Q: What does PET-OMAD-S (machine-learned potential) give for IrSn4 (P4/nbm) (remark: without LO-TO splitting)?
A: The highest-frequency Γ mode without LO–TO splitting is 158 1/cm.

Task: estimate the PET-MAD-S 1.6+D3(BJ) (machine-learned potential) result for HgPF6Br (No. 1) (remark: without LO-TO splitting).
Answer: highest-frequency Γ mode without LO–TO splitting 852 1/cm

Q: What does PBEsol give for Zn2Ag2La (No. 139) (remark: without LO-TO splitting)?
A: The highest-frequency Γ mode without LO–TO splitting is 203 1/cm.

Task: estimate the SevenNet-0+D3(BJ) (machine-learned potential) result for W3S4Te2 (No. 8) (remark: without LO-TO splitting).
Answer: highest-frequency Γ mode without LO–TO splitting 401 1/cm